Ba2Ca6Ir (Fm-3m), Mössbauer hyperfine parameters of 193Ir | r2SCAN | Ir isomer shift δ (vs. Ir metal) 2.61 mm/s | quadrupole splitting (QS) at the Ir site 0.00 mm/s
Sr2IrCuIn4 (Amm2), Mössbauer hyperfine parameters of 193Ir | r2SCAN | Ir isomer shift δ (vs. Ir metal) -0.12 mm/s
La3IrGa3Si2 (P-62m), Mössbauer hyperfine parameters of 193Ir | r2SCAN | Ir isomer shift δ (vs. Ir metal) 0.39 mm/s
Tb6IrBr10 (P-1), Mössbauer hyperfine parameters of 193Ir | r2SCAN+rVV10 | Ir isomer shift δ (vs. Ir metal) 3.57 mm/s